Simulation summary

GGA-PBE predicts that PdAs2 (Pa-3) has a density of states within about 0.4 eV of the Fermi level of 0.275 states/eV per atom.